{"formula": "bare TiN(100) versus amorphous Si3N4 with 4.3 NH2 and 4.3 NH per nm²", "case": "initial uptake of bis(ethylcyclopentadienyl)ruthenium after the inhibitor butanethiol (100 Pa; a layer with a one-molecule gap in each cell wherever it stays), precursor at 10 Pa", "xc": "transition-state theory on optB88-vdW//r²SCAN+rVV10 (no better than guessing on published processes)", "remark": "r2SCAN+rVV10 missed its lab check on sticking probabilities; first steps on ideal surfaces, not a film's selectivity; one patch of a glass that a learned potential made; the slab has a lower form; this approach missed its lab check on selectivity; uptake on Si3N4 is rough; uptake on TiN(100) is rough", "log10(rate on TiN(100) / rate on Si₃N₄) at 150 °C": -8.9, "log10(rate on TiN(100) / rate on Si₃N₄) at 250 °C": -7.1, "log10(rate on TiN(100) / rate on Si₃N₄) at 350 °C": -5.8}